First-principles data

cubic K₂DyNpO₆ (Fm3̄m)
functional: HSE
remark: 4f levels left out
calculated smallest direct band-gap energy Eg,dir: 3.10 eV
calculated Eg (with SOC): 2.75 eV
calculated minimum direct band gap with spin-orbit coupling: 2.75 eV

triclinic VSbF₁₀ (P1̄)
functional: r²SCAN+rVV10
formation enthalpy: -2.71 eV atom⁻¹